Simulation summary

Within HSE06 hybrid DFT, Rh on Mg's site in MgO (space group Fm-3m) (charge 0, spin 1/2, about D4h symmetry, nucleus: Mg with 6 O at 2.09 to 2.10 Å, 4.22 Å from the atom with the most spin, mean of 4 alike) (remark: the isotropic part lacks core polarization) is found to have an isotropic ²⁵Mg hyperfine coupling a of -0.73 MHz and an axial ²⁵Mg hyperfine coupling b (A∥ = a + 2b) of -0.10 MHz.